Computed values

According to GLLB-SC, CdZn2SeTe2 (P3m1) has a calculated Eg of 0.61 eV.

At the vdW-DF3-opt1 level, monoclinic Al₄PN₂Sb (Pm) shows a calculated Eg of 0.00 eV.

According to HSE12s, cubic CdCaSi (F4̄3m) has a calculated Eg of 0.90 eV.

At the MS2 level, L12 Pt₃Cr (Pm3̄m) ((110) biaxial strain, ε = +2.25%) shows a calculated Eg of 0.00 eV.

At the SCAN level, trigonal Pt₃Si₂ (P3̄m1) (constrained to the Ir₃Si₂ lattice) shows a calculated Eg of 0.00 eV.

According to DD-RSH-CAM, tetragonal ordered Cs₁.₅Rb₀.₅N₃Br (P4) (constrained to the Cs₃RbN₆I₂ lattice) has a calculated Eg of 7.02 eV.

At the r²SCAN+D3(BJ) level, orthorhombic PtRbH₂ (Cmcm) shows a calculated Eg of 0.00 eV.

According to r²SCAN+D3(BJ), rhombohedral ordered Cd₀.₂Hg₀.₄Zn₀.₄Te (R3m) has a calculated Eg of 0.52 eV.

At the r²SCAN level, tetragonal Al₂Rh₃Fe (P4/mmm) (uniaxial strain ε = +1.5% along [100]) shows a calculated Eg of 0.00 eV.

According to HSE, Cu2GeSSe2 (Cmc21) has a calculated Eg of 1.00 eV.

According to optB88-vdW, tetragonal IrLaP (I4₁md) has a calculated Eg of 0.00 eV. Experimentally, it has a band gap of 0 eV (a metal, no gap).

At the GGA-PBEsol level, tetragonal AgCu₃Cl₄ (I4̄2m) ((001) biaxial strain, ε = +1.6%) shows a calculated Eg of 0.36 eV.

According to WC, Mg3Be3Se4Te2 (P3m1) (on the lattice of Cd3Be3Se4Te2) has a calculated Eg of 1.19 eV.

At the HSE level, monoclinic Mo₃HfSSe₅Te₂ (Pm) shows a calculated Eg of 0.00 eV.

At the r²SCAN level, orthorhombic AuLaPbSeTe₂ (Cmcm) (constrained to the PbLaAgSeTe₂ lattice) shows a calculated Eg of 0.90 eV.

At the HSE level, orthorhombic PdCs₂Se₂ (Immm) shows a calculated Eg of 1.90 eV.